Computed values

Calculations on Y4S3O3 (#30) with r2SCAN yield a ΔE_mix vs. Pbcn Y2O3 and Pbcn Y2S3 of 155.9 meV atom⁻¹.